{"compound": "W adatom on free-standing O-doped 1H-MoS₂ monolayer (one upper-face S replaced by O)", "method": "rev-vdW-DF2 on r2SCAN+rVV10 geometries", "remark": "the same calculation in r2SCAN+rVV10 missed its lab check; the atom pulls one of the sheet's from its place; a lower state that displaces an atom of the sheet isn't counted", "E_bind at the most favourable binding site, free-atom reference, positive when bound [eV]": 4.75, "lowest-energy-site energy with respect to an adatom on the pristine monolayer [eV]": -2.62}
{"compound": "trigonal tellurium", "system": "substitutional iodine (I_Te)", "method": "DD-RSH-CAM", "d_NN(I–Te) at q = +1 [angstrom]": 3.04, "magnitude of the I displacement from its lattice site for defect charge +1 [angstrom]": 0.34}
{"compound": "gaseous Si(SiMe3)F2", "system": "name: difluoro(trimethylsilyl)silicon", "method": "ωB97M-V//ωB97X-D3(BJ)", "IE_ad [eV]": 6.59}
{"compound": "gas-phase dissociative ionization e⁻ + GeMeCl → GeMe⁺ + Cl + 2 e⁻", "method": "CCSD(T)//ωB97X-D3(BJ)", "remark": "not checked against measurements", "thermochemical threshold E_th(0 K) [eV]": 11.13}
{"compound": "an isolated pair of neutral Br and Sn atoms", "system": "lowest electronic state found, head-on collision, by centre-of-mass energy", "method": "scalar-relativistic MP2", "remark": "not checked against measurements", "distance of closest approach at 1 eV [angstrom]": 1.918, "distance of closest approach at 3 eV [angstrom]": 1.843, "distance of closest approach at 10 eV [angstrom]": 1.679, "distance of closest approach at 30 eV [angstrom]": 1.455, "distance of closest approach at 100 eV [angstrom]": 1.166, "distance of closest approach at 300 eV [angstrom]": 0.918}
{"compound": "In-doped wurtzite AlN with In on 33.3% of cation sites", "system": "(0001) epitaxial film, +3% biaxial strain, alloy modeled by one Al₃₂In₁₆N₄₈ SQS", "method": "r2SCAN", "remark": "not checked against measurements", "static dielectric constant perpendicular to c at fixed strain": 9.90, "ε_33^S (static)": 11.24}
{"compound": "OH-covered amorphous SiO₂ (4.1 nm⁻²)", "system": "etch step (*O)2SiF2 + HCl(g) → (*O)SiClF2 + *OH (HCl breaking the Si-O back bond; once the site has reacted with 1 HF), site with one Si atom initially bonded to two F (1.57, 1.57 Å) and two O (1.61, 1.61 Å), 1.45 nm² surface cell", "method": "ωB97M-V//r2SCAN+rVV10", "remark": "not checked against measurements; one patch of a glass that a learned potential made; one site of one small amorphous model; the surface is metastable, as it has a lower form", "adsorption energy before reaction (negative if bound) [eV]": -0.42, "energy change from the separated reactants to the product [eV]": 0.02, "reaction energy from the separated reactants to the product, at the best site found [eV]": -0.05}
{"compound": "dissociative attachment process e + CFClBrI → Br + CFClI⁻ in the gas phase", "method": "CCSD(T)//ωB97X-D3(BJ)", "remark": "not checked against measurements", "thermochemical threshold E_th(0 K) [eV]": 0.14}
{"compound": "dicobalt hexacarbonyl tert-butylacetylene adsorbed on fluorinated α-Al2O3(0001), with 15.3 bridging F per nm²", "system": "intact molecule, surface coverage 0.73 nm^-2", "method": "HSE06-D3//r2SCAN+rVV10", "remark": "not checked against measurements", "adsorption energy (negative if bound) [eV]": -0.87}
{"compound": "polar orthorhombic ZrO₂ with Ti substituting for 6.25% of the cations", "system": "fully relaxed Zr₃₀Ti₂O₆₄ supercell, one special quasi-random structure", "method": "r2SCAN", "remark": "not checked against measurements", "calculated band gap (counting any defect levels) [eV]": 3.43}
{"compound": "aqueous [WO(O2)2(H2O)2]", "system": "distorted pentagonal bipyramidal, singlet, ligand bound by 4 O; ligand, in any protonation state: peroxide", "method": "B3LYP-D4/C-PCM with no outer waters", "distance from the most positive H to its bonded O atom [angstrom]": 0.975, "ZPE [kJ/mol]": 170.1, "coordination number of W": 7}
{"compound": "clean (001) surface of GaAs in the β2(2×4) structure", "system": "reaction Ga(CH3)3(g) → Ga(CH3)2* + CH3* (dissociative adsorption) at the two atoms of one dimer (bare As and bare As), at a top dimer, A_cell = 2.55 nm²", "method": "rev-vdW-DF2//r2SCAN+rVV10", "remark": "not checked against measurements", "adsorption energy before reaction (negative if bound) [eV]": -0.51, "energy change on going from the separated reactants to the product [eV]": -1.00}
{"compound": "reaction Ir(acac)(CO)2* → Ir(CH3C(O)CC(CH3)O)(CO)2* + H* on Ir(211)", "system": "acac: acetylacetonate", "method": "r2SCAN+rVV10//rev-vdW-DF2", "remark": "the same calculation in rev-vdW-DF2 missed its lab check", "intrinsic activation energy of the surface step, from the adsorbed reactant [eV]": 1.10, "E_TS relative to the gas-phase reactant [eV]": -3.99}
{"compound": "the gas-phase dissociation SiH2(OH2) → SiH2 + H2O", "method": "PBE0-D3(BJ)//ωB97X-D3(BJ)", "remark": "not checked against measurements", "bond strength (BDE, 0 K) [eV]": 0.64}
{"compound": "C2 adspecies on the Si termination of Mo₅Si₃(110)", "method": "rev-vdW-DF2", "remark": "this method missed its lab check", "ΔE_form (ref. CH₄(g) and H₂(g)) [eV]": 4.20}
{"compound": "adsorbate-free wurtzite ZnO(101̄0)", "system": "reaction Zn(CH3COO)2* + 2 H* (on O) → Zn vacancy holding 2 H + Zn(CH3COO)2(g) at a top Zn atom (originally bonded to 3 O), surface unit cell of 1.34 nm²", "method": "rev-vdW-DF2//r2SCAN+rVV10", "remark": "not checked against measurements; a state may be metastable", "energy change on desorption of the etch product [eV]": 3.13}